DFT results

ZrSiTe in P-6m2, no. 187
functional: r2SCAN+rVV10
total magnetic moment per atom: 0.0 μB per atom